First-principles data

| crystal | case | theory | remark | result |
|---|---|---|---|---|
| tetragonal PbTiO3 | point defect F(O), substitutional site 1b, coordination number 1 with Ti ligands, mean bond length at the site 1.76 Å | DD-RSH-CAM | this method missed its lab check on levels | free-to-bound emission linewidth at room temperature (hole capture in charge state 0) 0.76 eV |
| amorphous In-Zn mixed oxide with a molar In-to-Zn ratio of 2:1 | O atom (bonded to 3 In and 1 Zn; 3.00 Å from the defect) at interstitial H (charge +1; as a hydroxyl; nearest metals Zn at 2.3 Å, In at 2.6 Å, In at 2.6 Å, Zn at 2.6 Å and In at 2.9 Å) | LAK on r2SCAN geometries | such values missed their lab check; a learned potential made the glass | ¹⁷O quadrupole coupling C_Q (eQV_zz/h) -2.61 MHz |
| Cl occupying the oxygen site in a-InGaZnO4 | E_F at CBM, vs. ½Cl2 and ½O2, original O-site coordination: 1 Ga (1.83 Å) + 3 In (2.11, 2.18, 2.27 Å) | HSE06 | a learned potential made the glass; not checked against measurements; one site in one model; a lower form of another sort isn't counted | energy of formation for charge state +1 3.02 eV |
| amorphous In-Ga mixed oxide with a molar In-to-Ga ratio of 3:1 | In atom (neighbours O at 2.12, 2.12, 2.18, 2.19 and 2.23 Å; nearest metal Ga at 3.30 Å; 5.07 Å from the defect) at an O vacancy (charge +1; the missing O was bonded to 4 In; nearest metals In at 2.0 Å, In at 2.2 Å, In at 2.3 Å, In at 3.0 Å and Ga at 3.2 Å) | r²SCAN | not checked against measurements; a learned potential made the glass; it may ionize in a larger cell; this method's Ga and In couplings were 30 to 70% too small in two measured radicals; the isotropic part lacks core polarization; this form is never the stable one in HSE06 | a_iso(¹¹⁵In) 162 MHz; ¹¹⁵In HFCC (smallest-magnitude principal component) 161 MHz; ¹¹⁵In A-tensor principal value (middle by absolute value) 161 MHz; ¹¹⁵In A-tensor principal value (largest by absolute value) 163 MHz |